Computed values

HSE06 hybrid DFT gives Fr2LiYAt6 (space group Fm-3m, #225) a calculated largest energy gap near the Fermi level of 3.523 eV and a calculated gap between the highest occupied and lowest unoccupied levels of 3.523 eV.